Calculated properties

## tetragonal Cr₅Si₃(110) surface
r²SCAN results
vacuum work function: 4.86 eV

## Ti₃Cu₂O(100) surface (space group P4₁32)
r²SCAN results
vacuum work function: 3.76 eV

## Ni₅IrGa₂(010) surface (space group Pbam)
r²SCAN results
vacuum work function: 4.25 eV

## ScZn11Al (space group Imm2), (010) surface
r²SCAN results
vacuum work function: 4.37 eV